DFT results

DFT (PBEsol) run on (110) MgBeSe₂ surface (space group No. 122), 8.0 Å slab finished: surface energy = 0.5 J/m2
SOGGA run on (100) IrAu₂Zn₅ surface (space group No. 139), 6.0 Å slab (remark: doubtful: it includes the strain energy of another functional's geometry) finished: surface energy = 1.5 J/m2